[r2SCAN] monoclinic Sr₄Zr₄O₁₁ (Pm, No. 6), Al at an interstitial site: single-atom aluminum binding energy in the host = -4.35 eV, voltage on addition of one Al atom = -1.45 V, volume change on inserting one Al atom = 14.7 Å3, M_tot(host cell + one Al atom) − M_tot(host cell) = 1 μB
[r2SCAN] Ti₂InN MAX phase, Al at an interstitial site: single-atom aluminum binding energy in the host = -4.96 eV, voltage on addition of one Al atom = -1.65 V, volume change on inserting one Al atom = 22.5 Å3, M_tot(host cell + one Al atom) − M_tot(host cell) = 0.00 μB
[r2SCAN] tetragonal ZnBeGe₂N₄ (I4̄, No. 82), Al at an interstitial site (remark: with one Be atom pushed out of its site, may include the filling of a band, with the framework broken): single-atom aluminum binding energy in the host = -4.46 eV
[r2SCAN+rVV10] Sc3Sb2Te (Immm), interstitial Al: single-atom aluminum binding energy in the host = -2.97 eV, voltage on addition of one Al atom = -0.99 V, volume change on inserting one Al atom = 23.0 Å3, M_tot(host cell + one Al atom) − M_tot(host cell) = 1.75 μB
[r2SCAN] La2MgRuO6 (R-3), interstitial Al (remark: with the framework broken): single-atom aluminum binding energy in the host = -0.67 eV
[r2SCAN] Mn5GeSi2 (Amm2), interstitial Al (remark: with one Si atom pushed out of its site, with the framework broken): single-atom aluminum binding energy in the host = -1.41 eV
[r2SCAN] monoclinic ordered Hf₂.₅Zr₀.₅C₂ (C2/m, No. 12), Al at an interstitial site: single-atom aluminum binding energy in the host = -2.46 eV, voltage on addition of one Al atom = -0.82 V, volume change on inserting one Al atom = 18.0 Å3, M_tot(host cell + one Al atom) − M_tot(host cell) = 0.00 μB
[r2SCAN] trigonal Hf₃C₂N (P3̄m1, No. 164), Al at an interstitial site: single-atom aluminum binding energy in the host = -7.57 eV, voltage on addition of one Al atom = -2.52 V, volume change on inserting one Al atom = 17.1 Å3, M_tot(host cell + one Al atom) − M_tot(host cell) = 0.00 μB